DFT results

Q: What does r2SCAN+rVV10 give for C12H12CdN10O2 in P21/c?
A: The hole density of states mass is 5.1 m_e, the effective density of valence states at 300 K is 2.9e+20 per cm³ and the distance to the next valence band is 0.03 eV.

Q: What does r2SCAN+rVV10 give for C₁₄H₈Cl₂N₂O₂ in #14?
A: The mean Bader basin volume (C) is 9.8 Å³, the mean Bader basin volume (H) is 6.0 Å³, the mean Bader basin volume (O) is 18.3 Å³, the mean Bader basin volume (N) is 13.9 Å³ and the mean Bader basin volume (Cl) is 28.3 Å³.

Task: estimate the r2SCAN+rVV10 result for InHf₄Te₈ in #166.
Answer: shear modulus 19.7 GPa, Young's modulus 45.1 GPa, Poisson ratio 0.15, density 7.18 g/cm³, hydrostatic bulk modulus 16.9 GPa and universal anisotropy index 2.2

Task: estimate the r²SCAN result for La₂AgZn₃In₄ in #115.
Answer: electrons per atom (filled shells, Zn 3d) 9.9, band centre from the Fermi level (filled shells, Zn 3d) -7.53 eV, electrons per atom (filled shells, In 5s) 1.3, band centre from the Fermi level (filled shells, In 5s) -5.78 eV, electrons per atom (filled shells, In 5p) 2.6 and band centre from the Fermi level (filled shells, In 5p) -2.50 eV

Q: What does r²SCAN give for TbScGe in #139?
A: The states at the Fermi level is 0.54 per eV per atom.

Q: What does r²SCAN give for Y3ScS6 in R-3?
A: The bulk over shear modulus is 2.66, the longitudinal sound speed is 5.65 km/s, the transverse sound speed is 2.82 km/s, the mean sound speed is 3.17 km/s, the Debye temperature is 325 K and the minimum lattice thermal conductivity is 0.74 W/(m K).

Task: estimate the r2SCAN + spin-orbit coupling result for Ag₂CdCl₄ in #121.
Answer: valence spin splitting 5 meV, valence spin splitting coefficient α 0.11 eV Å and conduction spin splitting 0.00 meV

Q: What does r²SCAN give for ZrTi2ZnC in P4/mmm?
A: The elastic constant (C11) is 322 GPa, the elastic constant (C12) is 72.6 GPa, the elastic constant (C13) is 49.4 GPa, the elastic constant (C33) is 351 GPa, the elastic constant (C44) is 80.7 GPa and the elastic constant (C66) is 102 GPa.

Q: What does r²SCAN give for BaRuVO₆ in #149?
A: The formation energy is -2.2 eV per atom.

Q: What does r²SCAN give for Ca₂GaGe₃ in #69?
A: The reflectance (450 nm) is 50 %, the reflectance (550 nm) is 45 %, the reflectance (633 nm) is 43 % and the reflectance (650 nm) is 44 %.

Q: What does r²SCAN give for ScAg₈Al₄ in #139?
A: The interband ε2 (0.5 eV) is 88, the interband ε2 (0.75 eV) is 46, the interband ε2 (1 eV) is 42, the interband ε2 (1.25 eV) is 36, the interband ε2 (1.5 eV) is 22 and the interband ε2 (2 eV) is 15.

Task: estimate the r2SCAN+rVV10 result for Cs₂CoRhS₄ in #70.
Answer: nearest neighbours (Co–S) 2.20 Å, nearest neighbours (Rh–S) 2.25 Å and nearest neighbours (Cs–S) 3.52 Å